First-principles data

Within PBEsol, an ultrathin sheet of ZrS<sub>2</sub> is found to have an electron affinity χ of 5.35 eV.